In the lab, LiNbO3 (R3c) shows a formation enthalpy of -1338 kJ/mol. r2SCAN gives ilmenite-type LiNbO3 in R-3 a formation enthalpy of -2.77 eV/atom.
PBEsol gives Al₅As₄InN₂ in Pmm2 a formation enthalpy of -0.39 eV/atom.
PBEsol gives SnSiC2 in P3m1 a formation enthalpy of 0.40 eV/atom.
rVV10 gives Ga₂GeSe₂Te₂ in R3̄m a formation enthalpy of -0.09 eV/atom.
optB88-vdW predicts that L10 NiFe in P4/mmm (remark: doubtful: it includes the strain energy of another functional's geometry) has a formation enthalpy of -0.05 eV/atom.
PBE+D3(BJ) gives IrS₄Ta in P2/m a formation enthalpy of -0.78 eV/atom.
r2SCAN gives a sheet of HfSeTe (remark: doubtful: it includes the strain energy of another functional's geometry) a formation enthalpy of -1.25 eV/atom.
r2SCAN gives As₂NbTa in Pm a formation enthalpy of -0.14 eV/atom.
rev-vdW-DF2 predicts that BrIn₂Sb in P6̄m2 has a formation enthalpy of -0.23 eV/atom.
PBEsol gives AlFePdRh in Pmmm (remark: not the ground state) a formation enthalpy of -0.47 eV/atom.
LDA gives CdS₆Sn₅ in Cmm2 a formation enthalpy of -0.35 eV/atom.
LAK gives Mg₃O₂Se in P3̄m1 a formation enthalpy of -2.07 eV/atom.
PBE gives CaCdIn₁₀ in P6/mmm a formation enthalpy of 0.03 eV/atom.
PET-MAD-S 1.6 (machine-learned potential) predicts that MoNb₇ in Pm3̄ has a formation enthalpy of 0.03 eV/atom.
PBE predicts that HfPtS₂Te₂ in Cm has a formation enthalpy of -0.81 eV/atom.
PBE gives S₂SeTe₂Zn₅ in C222₁ a formation enthalpy of -0.61 eV/atom.